Calculated properties

| crystal | space group | case | measured | method | remark | result |
|---|---|---|---|---|---|---|
| InAuSb2 | R3m | - | - | PET-OMat-S (machine-learned potential) | - | elastic constant C44 3.34 GPa; Poisson's ratio (Hill average) 0.429; longitudinal speed of sound in a polycrystal 2.729 km/s; transverse speed of sound in a polycrystal 0.963 km/s; elastic Debye temperature 101.6 K |
| Pt3Al | Pm-3m | on the lattice of Pt3In | - | PBEsol | - | elastic constant C44 79.90 GPa; Poisson's ratio (Hill average) 0.303; longitudinal speed of sound in a polycrystal 3.923 km/s; transverse speed of sound in a polycrystal 2.084 km/s; elastic Debye temperature 275.6 K |
| Ga₅InP₃As₃ | #156 | - | - | PET-OMat-S+D3(BJ) (machine-learned potential) | - | elastic constant C44 34.22 GPa |
| In2SeS | P-6m2 | - | - | PET-OMat-S+D3(BJ) (machine-learned potential) | - | elastic constant C44 10.61 GPa; Poisson's ratio (Hill average) 0.279 |
| Pt | Fm-3m | - | C44 76.5 GPa (single crystal, 300 K) | r2SCAN | - | elastic constant C44 66.14 GPa |
| InGaSb2 | P3m1 | - | - | PET-OMAD-S (machine-learned potential) | - | elastic constant C44 18.67 GPa; Poisson's ratio (Hill average) 0.292; Vickers hardness (empirical estimate) 3.201 GPa; longitudinal speed of sound in a polycrystal 3.577 km/s; transverse speed of sound in a polycrystal 1.940 km/s; elastic Debye temperature 204.0 K |
| Pb₃ScB₃ | #160 | - | - | PET-OMat-S (machine-learned potential) | - | elastic constant C44 3.97 GPa |
| TiTaRu2 | P4/mmm | - | - | PET-OMat-S (machine-learned potential) | - | elastic constant C44 82.09 GPa |
| MgHg2SeTe2 | P3m1 | on the lattice of MgCd2SeTe2 | - | PBE | - | elastic constant C44 11.19 GPa; Poisson's ratio (Hill average) 0.357; longitudinal speed of sound in a polycrystal 2.968 km/s; transverse speed of sound in a polycrystal 1.400 km/s; elastic Debye temperature 145.8 K |
| GaAlYN₃ | #156 | - | - | PET-OMAD-S (machine-learned potential) | - | elastic constant C44 70.48 GPa; Poisson's ratio (Hill average) 0.340; longitudinal speed of sound in a polycrystal 7.072 km/s; transverse speed of sound in a polycrystal 3.486 km/s; elastic Debye temperature 529.9 K |
| MgCdAlGa3S8 | R3m | - | - | MACE-MPA-0 (machine-learned potential) | - | elastic constant C44 24.21 GPa; Poisson's ratio (Hill average) 0.342; longitudinal speed of sound in a polycrystal 5.587 km/s; transverse speed of sound in a polycrystal 2.737 km/s; elastic Debye temperature 337.1 K |
| Cr₂SbCl | #166 | - | - | PET-OMat-S (machine-learned potential) | - | elastic constant C44 8.33 GPa; Poisson's ratio (Hill average) 0.427; longitudinal speed of sound in a polycrystal 3.319 km/s; transverse speed of sound in a polycrystal 1.187 km/s; elastic Debye temperature 144.2 K |
| Sn₂CGe | #156 | - | - | PET-MAD-S 1.6 (machine-learned potential) | - | elastic constant C44 31.95 GPa |
| Ni2HgSn | P-6m2 | - | - | PET-OMat-S (machine-learned potential) | - | elastic constant C44 47.69 GPa |
| Al₂AgNi | #160 | - | - | EAM (force field) | doubtful: it relaxed to a cell whose proportions differ from the given one's by over 8% | elastic constant C44 32.56 GPa; Poisson's ratio (Hill average) 0.348; longitudinal speed of sound in a polycrystal 5.127 km/s; transverse speed of sound in a polycrystal 2.475 km/s; elastic Debye temperature 332.2 K |
| TiRu | Pm-3m | on the lattice of HfRu | - | optB88-vdW | - | elastic constant C44 45.37 GPa; Poisson's ratio (Hill average) 0.245; longitudinal speed of sound in a polycrystal 5.093 km/s; transverse speed of sound in a polycrystal 2.960 km/s; elastic Debye temperature 379.9 K |